DFT results

VSbO5 (space group Cmcm) / r2SCAN / high-frequency dielectric constant: 3.54 / lowest zone-center optical phonon frequency: -125 cm^-1 / ω_max(Γ) with LO–TO splitting: 1045 cm^-1
PdNa2Cl4 (space group P4/mmm, No. 123) / r2SCAN / high-frequency dielectric constant: 3.01
Na2TiWO6 (space group R3) / HSE06 / high-frequency dielectric constant: 4.59 / lowest zone-center optical phonon frequency: 75 cm^-1 / ω_max(Γ) with LO–TO splitting: 972 cm^-1
MgNa6Cl8 Suzuki phase / r2SCAN / high-frequency dielectric constant: 2.39 / lowest zone-center optical phonon frequency: 85 cm^-1 / ω_max(Γ) with LO–TO splitting: 312 cm^-1